DFT results

Formula, Symmetry, Theory, Result
C14H10ClN3O3S, P-1, r2SCAN+rVV10, theoretical E_g^dir 2.08 eV
O6 Sr2 V1 Zr1, Pnma, r2SCAN+U, theoretical E_g^dir 1.05 eV
Br2 Na2 O1 Tl2, I4/mmm, HSE06, theoretical E_g^dir 3.21 eV; theoretical band gap including spin-orbit coupling 2.97 eV; theoretical lowest direct bandgap including spin-orbit interaction 3.01 eV
Ba2 La1 O6 U1, I4/m, HSE06, theoretical E_g^dir 3.93 eV